DFT results

At the DFT-r2SCAN level, ZnTi2N(1 5 0) surface (No. 63) shows an E_vac − E_F of 3.72 eV. At the DFT-r2SCAN level, Au2Er (No. 139) shows a B_0 of 116 GPa. According to DFT-r2SCAN, CdAg4Dy (No. 216) has a volume per atom of 19.8 Å3/atom. At the derived from r²SCAN, and from the RPA on the lowest face (on RPBE's orbitals, with r²SCAN's relaxation) level, AuHf (No. 129) shows a product of shear modulus and interatomic spacing divided by the surface energy in the random phase approximation of 10.2. According to r²SCAN+rVV10, Pt2S3 (No. 166) has a volume per atom of 18.0 Å3/atom. At the DFT-r2SCAN level, iron dissolved at low concentration in Hf4ScN5 (No. 166) shows a solution enthalpy ΔH_sol of iron of 0.77 eV, a solution enthalpy ΔH_sol of Fe at the solid solubility limit of 0.77 eV and a volume change per Fe solute atom of -2.3 Å³. According to DFT-r2SCAN, In2Au6Cu (No. 136) has a magnetization M of 0.00 Bohr magnetons per atom. According to r²SCAN+rVV10, Ga5CoZr(1 1 2) surface (No. 123) (treated as non-magnetic) has an E_vac − E_F of 4.63 eV. At the DFT-HSE06 level, Li2SiO3 (Cmc21) shows a calculated minimum direct band gap of 7.56 eV. At the DFT-r2SCAN level, AlB2-type ZrB2(0001) surface (remark: on the Zr side of (0001), next to Zr) shows an energy of dissociatively adsorbed H2 with adjacent fragments, using the r²SCAN functional of -2.44 eV. At the DFT-r2SCAN level, LaSeF(11-24) surface (No. 194) shows a surface formation energy of 0.74 J m-2. At the DFT-HSE06 level, SrBPO5 (No. 152) shows a calculated energy band gap of 7.46 eV. At the DFT-r2SCAN level, Rh4MgLa2Ge3(1 1 1) surface (No. 115) shows an E_vac − E_F of 3.44 eV. According to DFT-r2SCAN, La3Al5O12 (Ia-3d) has a STH level depth of 1.84 eV, a hole self-trapping energy of 0.44 eV and a depth of the self-trapped hole level on O of 1.84 eV. According to revTPSS, Sr2LaPt (P4/nmm) has a calculated energy band gap of 0.00 eV. According to DFT-HSE06, In2(CN2)3 (R-3c) has a calculated minimum direct band gap of 3.38 eV, a calculated E_gap with SO coupling of 3.38 eV, a mass density of 3.73 g/cm3 and a ΔE vs. competing phases of 77 meV atom⁻¹. At the DFT-r2SCAN level, Cd5Rb2As4 (No. 63) shows a mass density of 5.71 g/cm3, a ΔE vs. competing phases of -8 meV atom⁻¹ and an atomisation energy per atom of 2.08 eV atom⁻¹. According to DFT-r2SCAN, Ni2ZrY (No. 11) has a Wulff shape elongation of 1.17, a flatness of the Wulff polyhedron of 1.03, a fraction of the Wulff shape covered by the predominant {hkl} family of 21 %, an average surface energy γ_avg of the Wulff particle of 1.481 J m-2, a formation energy E_f of 5 nm NPs of -0.190 eV atom⁻¹ and a sphericity Ψ of the equilibrium particle shape of 0.93. According to DFT-r2SCAN, InCa3O(1 0 0) surface (No. 221) has a ΔE_ads of undissociated NH3 at the r²SCAN level of -0.61 eV. According to DFT-r2SCAN, Re2NdSi2B(0 0 1) surface (No. 123) (remark: on (001), next to Nd and Si) has a r2SCAN activation energy for dissociation of adsorbed H2 of 0.13 eV, an energy of dissociatively adsorbed H2 with adjacent fragments, using the r²SCAN functional of -0.58 eV and a TS energy for H2 bond scission calculated with the r2SCAN meta-GGA of -0.04 eV. According to fully quasi-harmonic phonons in HSE06 (with r²SCAN's k-mesh correction), K4Zn3F10 (I4/mmm) has a full-QHA orientation-averaged linear expansion coefficient α_L at 300 K with the HSE06 hybrid functional of 24.5 ppm/°C. According to RPBE, Zn4Ag7Mg(-1 2 1) surface (No. 2) has a ΔE_ads of undissociated O2 at the RPBE level of -1.20 eV. According to DFT-r2SCAN, ScLaGe (No. 139) has a volume per atom of 26.1 Å3/atom. At the DFT-HSE06 level, calcite-type VBO3 (R-3c) shows a formation energy per atom of -2.68 eV atom⁻¹.